- Mo(acac)2/Mo(111), acac: acetylacetonate: rev-vdW-DF2 shortest adsorbate-surface Mo-Mo bond length 2.53 angstrom, nearest surface Mo distance from adsorbate C 2.24 angstrom, nearest surface Mo distance from adsorbate O 1.95 angstrom, maximum C-C bond length within the adsorbate 1.52 angstrom, r_max(Mo–O), adsorbate-internal bonds 2.25 angstrom, r_max(C–O), adsorbate-internal bonds 1.40 angstrom